gallium nitride (GaN) in P6$_{3}$mc, ordered substitutional alloy with Ge occupying 1/8 of the Ga sites, wurtzite phase, neutral Ga$_{7}$GeN$_{8}$ cell with P3m1 symmetry by r2SCAN (remark: good to about 1 Å³) => (V$_{alloy}$ − V$_{host}$) per Ge atom 4.1 Å^3